First-principles data

Compound & Symmetry & Case & Method & Remark & Result & experimental value \\
\hline
Au1 Ba5 Hf2 O18 Sc1 Sr1 Ti2 & I-4m2 & - & r2SCAN & - & density 7.18 g/cm³; energy above competing phases 19 meV/atom; cohesive energy 6.21 eV/atom & - \\
beta-MnO2 & P4_2/mnm & - & r2SCAN & - & shear modulus 119 GPa; Young's modulus 308 GPa & - \\
Se1 Si1 Te1 & C2/m & - & r2SCAN+rVV10 & - & formation energy -0.26 eV per atom & - \\
Fe3 Li1 Mg2 Te6 & P-31m & - & r2SCAN & - & shear modulus 19 GPa; Young's modulus 50 GPa & - \\
As5 Cr3 Eu1 Ti1 & P6_3mc & - & r2SCAN & - & formation energy -0.72 eV per atom & - \\
Bi1 Co1 Si2 & Immm & - & r2SCAN+rVV10 & - & density 6.96 g/cm³; energy above competing phases 650 meV/atom; cohesive energy 3.96 eV/atom; states at Fermi level 0.56 per eV per atom & - \\
Bi2 Ca5 Mn1 N2 & P4/mmm & - & r2SCAN+rVV10 & - & formation energy -1.13 eV per atom & - \\
Cd1 Se2 Te1 Zn2 & Cc & - & r2SCAN with spin-orbit coupling & - & split-off energy of the valence edge in r2SCAN 0.549 eV; spin splitting at the valence edge in r2SCAN 0.000 meV; linear coefficient of the valence edge's spin splitting in r2SCAN 0.08 eV Å; share of Rashba's pattern in the valence edge's spins in r2SCAN 46 %; share of the valence edge's spins on one axis in r2SCAN 100 % & - \\
Cu12 Ge1 S16 V4 & R3m & - & r2SCAN & - & density 4.05 g/cm³; energy above competing phases 89 meV/atom; cohesive energy 4.14 eV/atom & - \\
Nb2 O5 Zr1 & P-1 & - & r2SCAN+rVV10 & - & volume 12.6 Å³ per atom & - \\
Ge1 Mn2 Se5 & P-1 & - & r2SCAN+rVV10 & - & magnetic moment 0.00 μB per atom & - \\
Au1 Cu1 Se5 Ta2 & P2_1/m & no spin & r2SCAN+rVV10 & - & density 8.78 g/cm³; cohesive energy 4.89 eV/atom; states at Fermi level 0.315 per eV per atom & - \\
Ba1 Fe4 Ge6 Ru2 Sr2 & I4/mmm & - & r2SCAN & - & largest atomic moment 2.79 μB; magnetisation 0.00 T; size of the spin polarisation at Fermi level 0.00 %; lead of parallel spins over the best other order -68 meV per magnetic atom & - \\
As1 Mn1 & P6_3/mmc & - & r2SCAN & - & shear modulus 15 GPa; Young's modulus 42 GPa & - \\
PbSc2O2 & I4/mmm & - & r2SCAN & - & bulk modulus 75 GPa & - \\
Cu3 Mn1 Na1 O6 Te1 & C2 & start: HSE06 & spin-polarised G₀W₀@HSE06 & - & margin from the conduction edge up to the lowest empty d level by G0W0 from HSE06 3.15 eV & - \\
CaCO3 & C2221 & - & r2SCAN & - & density 3.30 g/cm³; energy above competing phases 299 meV/atom; cohesive energy 5.78 eV/atom & CaCO3 (R-3c): cohesive energy 5.916 eV per atom; CaCO3 (hexagonal): density 2.71 g/cm³ (single crystal) \\
Ba1 Mg1 Mo1 O5 & P-1 & - & PET-MAD, harmonic, on a structure that the potential relaxed and DFT didn't & - & lowest optical phonon at Γ (negative if imaginary) by a learned potential 19 cm⁻¹; highest phonon at Γ without the LO shift by a learned potential 894 cm⁻¹; lowest phonon among the waves that double the cell (negative if imaginary) by a learned potential 8 cm⁻¹; most imaginary phonon (negative, or 0 if there is none) by a learned potential 0 cm⁻¹; top of the phonon spectrum by a learned potential 896 cm⁻¹; mean phonon frequency by a learned potential 346 cm⁻¹ & - \\
Sr2Cu3O5 & Cmmm & - & r2SCAN+U & - & volume 13.2 Å³ per atom & - \\
Sn1 V1 & P6/mmm & - & r2SCAN & - & magnetic moment 0.21 μB per atom & - \\
Mg2 Se5 W1 & Pnnm & - & r2SCAN+rVV10 & - & formation energy -0.63 eV per atom & - \\
Mg2Nb3W5 & Cmcm & - & r2SCAN & - & formation energy -0.01 eV per atom & - \\
ZrRuO4 & I41md & - & r2SCAN & - & volume 11.8 Å³ per atom & - \\
Ga2IrO5 & C2/c & - & r2SCAN & - & volume 10.3 Å³ per atom & - \\
CuZn & P213 & (201) surface & r2SCAN & - & surface energy 1.28 J/m² & - \\
Cs2 In1 O4 Tl1 & I-4 & - & r2SCAN & - & volume 21.5 Å³ per atom & - \\
B4 C3 Ta2 Ti1 W2(10-13) slab & P-6m2 & - & r2SCAN & - & surface energy 3.28 J/m² & - \\
Ni1 Se6 Sn1 Y2 & P2_1/c & - & r2SCAN & - & volume 22.8 Å³ per atom & - \\
In12 P10 S3(11-20) slab & R3 & - & r2SCAN+rVV10 & may be polar & surface energy 0.92 J/m² & - \\
Cu3MnScHfO6 & P6322 & - & HSE06 & - & mean altermagnetic splitting in HSE06 0.011 eV & - \\
Pb1 Sr4 Te5 & I4/m & - & HSE06 & - & calculated band gap 2.40 eV & - \\
Sn1 Ti2 Zn3 & Cmmm & - & r2SCAN & - & volume 16.3 Å³ per atom & - \\